DFT results

## bare (111)-oriented rhodium surface, C atom (bonded to H, 2 C and Mg, and to Rh of the surface) of intact adsorbed MgCp2, coverage 1.01 × 10¹⁴ cm⁻²
RPBE ΔSCF on r²SCAN+rVV10 geometries results
remark: not checked against measurements; partly dissociated, with a bond stretched by over 18%; at best metastable, as a reacted form is lower
core-level C 1s binding-energy shift (relative to C bonded to H, 2 C and Mg in gaseous MgCp2, after adding the adsorbate-free surface's work function): -0.87 eV

## InSb (indium(III) antimonide), Ru at an interstitial site (Ru_i), best-case growth conditions for incorporation, μ_Ru = -0.41 eV with the elemental standard state as zero
r²SCAN+rVV10 with HSE06 band edges results
remark: an unsure finite-size correction; a lower state may be missing; the guest may have taken a host atom's site; not checked against measurements
formation energy with Fermi level at valence band top (charge +1): 2.69 eV
formation energy with Fermi level in mid gap: 2.87 eV